P2O3 [Fd-3m]
functional: r2SCAN+D3(BJ)
bulk modulus B: 9 GPa

Ca2SnSe6O, two-dimensional crystal
functional: HSE06@PBE
calculated bandgap: 2.6 eV

Ta3NbN4O4 [#8]
functional: GGA-PBEsol
electron effective mass: 1.50 m₀

HfSiO4 [#65], shear strain of +3% between the [010] and [100] directions
functional: GGA-PBEsol
mh* (harmonic average over directions): 1.731 m₀
energy relative to the unstrained structure: 1.954 meV atom⁻¹
shear stress: 2.068 GPa